Simulation summary

Cs2TaBr3ClI2 (#42) was studied in hybrid DFT (HSE06) (remark: doubtful: a missing or small moment may come from starting with too little spin, or none), where its density of states within about 0.4 eV of the Fermi level equals 0.361 states/eV per atom.

Within hybrid DFT (HSE06), Ti3In (#225) is found to have a density of states within about 0.4 eV of the Fermi level of 0.559 states/eV per atom, a spin polarisation near the Fermi level of -15.78 % and a largest spin moment on one atom of 1.744 μB.

Within hybrid DFT (HSE06), Mg2Cd2S3Se (#160) is found to have a calculated widest gap near the Fermi level of 2.261 eV and a calculated gap between filled and empty levels of 2.261 eV.

The point defect Te_Sb in In4N2PSb (#38) (1 in 4) was studied in r2SCAN+SOC, where its density of states within about 0.4 eV of the Fermi level equals 0.145 states/eV per atom.

MgCd2ZnSe4 (#156) was studied in DFT (r2SCAN), where its calculated smallest direct gap equals 1.481 eV.

Within r2SCAN+D3(BJ), ScAgF4 (#14) is found to have a mean electron mass of 0.64 m_e.

Within DFT (r2SCAN), Zr3N2 (#167) is found to have a lattice constant a of 5.649 Å and a lattice constant c of 15.72 Å.

Within PET-OMat-S (machine-learned potential), the point defect Pb_Pt (11-fold site) in diplatinum silicide (#157) (1 in 18) is found to have a substitution energy of 1.96 eV.

Within rev-vdW-DF2, the neutral point defect v_S (site 3 of 4) in NbW2MoS8 (#25) (24-atom cell) is found to have a density of states within about 0.4 eV of the Fermi level of 0.208 states/eV per atom.

Within PET-MAD-S 1.6 (machine-learned potential), Ba2Ag (#62) (remark: without LO-TO splitting) is found to have a top optical phonon of 101 cm-1.

Within hybrid DFT (HSE06), the Y2NiF8(110) surface (#12) (11.0 Å film) is found to have an electron affinity of 1.55 eV.

Within DFT-PBEsol, an isolated sheet of InSiTe3 is found to have an ionization energy of 5.22 eV.